Computed values

crystal & space group & case & functional & remark & result \\
\hline
Zr2Pd9Zn & P4/mmm & Ti substituting for Zr, 1 in 4 & PET-OMAD-S (machine-learned potential) & - & energy of substitution 0.73 eV \\
CuInSiO$_{4}$ & Imma & aluminum on the silicon site (AlSi), 1/6 substitution & r²SCAN & - & calculated widest gap in the density of states around E$_{F}$ 0.295 eV; calculated ε(lowest unoccupied) − ε(highest occupied) 0.000 eV \\
MgScGa(110) surface & F-43m & 9.0 Å slab & HSE & doubtful: it includes the strain energy of another functional's geometry & γ$_{surf}$ 1.10 J m-2 \\
PtBiS(001) surface & P2$_{1}$3 & 6.3 Å slab & MS-B86bl & doubtful: it includes the strain energy of another functional's geometry & γ$_{surf}$ 0.35 J m-2 \\